Computed values

Within r2SCAN with semicore states, an O atom (bonded to 2 In and 1 Ga at 1.90 to 2.14 Å) in reduced-density amorphous InGaZnO₄ (ρ = 4.75 g cm⁻³) (defect-free, melt-quenched sample 5) (remark: such values missed their lab check; a learned potential made the glass) is found to have a ¹⁷O C_Q of 3.17 MHz. An O atom (bonded to 1 In, 1 Ga and 1 Zn; 3.74 Å from the defect) at interstitial H (charge +1; as a hydroxyl; nearest metals In at 2.6 Å, In at 2.7 Å, In at 2.7 Å, Zn at 2.8 Å and Ga at 3.2 Å) in amorphous multicomponent oxide with In, Ga and Zn cations in a mole ratio of 2:1:1 was studied in HSE06 on r2SCAN geometries (remark: such values missed their lab check; a learned potential made the glass), where its ¹⁷O C_Q equals 5.33 MHz. Within LAK on r2SCAN geometries, an O atom (bonded to 1 In, 1 Ga and 2 Zn; 3.86 Å from the defect) at interstitial H (charge -1; as a hydroxyl; nearest metals In at 2.5 Å, Zn at 2.7 Å, Zn at 2.7 Å, Zn at 2.7 Å and Zn at 2.7 Å) in amorphous In-Ga-Zn oxide (In:Ga:Zn = 1:1:4) (remark: such values missed their lab check; a learned potential made the glass; metals trap two of the electrons, and in HSE06 such forms are almost never as stable as charge +1; includes a lasting rearrangement of the glass) is found to have a ¹⁷O C_Q of -3.45 MHz. Within LAK on r2SCAN geometries, an O atom (bonded to 4 In; 3.35 Å from the defect) at an O vacancy (charge +2; the missing O was bonded to 2 In, 1 Ga and 1 Zn; nearest metals Zn at 2.0 Å, In at 2.3 Å, In at 2.4 Å, Ga at 2.5 Å and Ga at 2.7 Å) in amorphous multicomponent oxide with In, Ga and Zn cations in a mole ratio of 4:2:3 (remark: such values missed their lab check; a learned potential made the glass) is found to have a ¹⁷O C_Q of -2.73 MHz. An O atom (bonded to 2 In and 2 Ga; 3.98 Å from the defect) at interstitial H (charge -1; as a hydroxyl; nearest metals In at 2.7 Å, In at 2.7 Å, In at 2.9 Å, In at 3.0 Å and Ga at 3.0 Å) in amorphous In-Ga-Zn oxide (In:Ga:Zn = 3:1:1) was studied in LAK on r2SCAN geometries (remark: such values missed their lab check; a learned potential made the glass; metals trap two of the electrons, and in HSE06 such forms are almost never as stable as charge +1), where its ¹⁷O C_Q equals 2.77 MHz. An O atom (bonded to 4 In; 3.97 Å from the defect) at interstitial H (charge -1; as a hydroxyl; nearest metals Zn at 2.4 Å, In at 2.6 Å, In at 2.8 Å, In at 2.9 Å and In at 3.1 Å) in amorphous In-Ga-Zn oxide (In:Ga:Zn = 5:1:6) was studied in r2SCAN meta-GGA (remark: such values missed their lab check; a learned potential made the glass; metals trap two of the electrons, and in HSE06 such forms are almost never as stable as charge +1; includes a lasting rearrangement of the glass), where its ¹⁷O C_Q equals 2.00 MHz and its ηQ equals 0.26. An O atom (bonded to 1 In and 2 Ga; 2.70 Å from the defect) at an O vacancy (charge 0; the missing O was bonded to 2 In and 2 Ga; nearest metals In at 1.9 Å, Ga at 2.2 Å, In at 2.3 Å, Ga at 2.4 Å and In at 2.9 Å) in amorphous multicomponent oxide with In, Ga and Zn cations in a mole ratio of 3:2:1 was studied in LAK on r2SCAN geometries (remark: such values missed their lab check; a learned potential made the glass; the sign means little, as η is near 1), where its ¹⁷O C_Q equals -4.59 MHz. An O atom (bonded to 1 In, 2 Ga and 1 Zn; 3.54 Å from the defect) at an O vacancy holding two H (charge 0; as two H on metals; the missing O was bonded to 1 Ga and 3 Zn; nearest metals Ga at 1.8 Å, Zn at 2.0 Å, Zn at 2.2 Å, Zn at 2.2 Å and Ga at 3.0 Å) in amorphous In-Ga-Zn oxide (In:Ga:Zn = 1:3:2) was studied in r2SCAN meta-GGA (remark: such values missed their lab check; a learned potential made the glass), where its ¹⁷O C_Q equals 4.28 MHz and its ηQ equals 0.42. An O atom (bonded to 4 In at 2.05 to 2.46 Å) in amorphous In-Ga-Zn oxide (In:Ga:Zn = 4:1:1) (defect-free, quenched sample 2) was studied in r2SCAN with semicore states (remark: such values missed their lab check; a learned potential made the glass), where its ¹⁷O C_Q equals -2.62 MHz. Within LAK on r2SCAN geometries, an O atom (bonded to 3 In and 1 Zn; 3.98 Å from the defect) at interstitial H (charge -1; as a hydroxyl; nearest metals Zn at 2.2 Å, In at 2.6 Å, Zn at 2.9 Å, In at 3.1 Å and In at 3.1 Å) in indium zinc oxide (amorphous, 2 In per 1 Zn) (remark: such values missed their lab check; a learned potential made the glass; the structure isn't a minimum in HSE06; it may ionize in a larger cell; metals trap two of the electrons, and in HSE06 such forms are almost never as stable as charge +1; includes a lasting rearrangement of the glass; the sign means little, as η is near 1) is found to have a ¹⁷O C_Q of 2.46 MHz. Within r2SCAN meta-GGA, an O atom (bonded to 1 In and 2 Ga at 1.81 to 2.12 Å) in amorphous In-Ga oxide (In:Ga = 1:1) (defect-free, quenched sample 3) (remark: such values missed their lab check; a learned potential made the glass) is found to have a ¹⁷O C_Q of 4.82 MHz and a ηQ of 0.30. Within HSE06 on r2SCAN geometries, an O atom (bonded to 2 In and 2 Zn at 1.97 to 2.18 Å) in amorphous multicomponent oxide with In, Ga and Zn cations in a mole ratio of 1:1:2 (defect-free, melt-quenched sample 1) (remark: such values missed their lab check; a learned potential made the glass) is found to have a ¹⁷O C_Q of -1.26 MHz.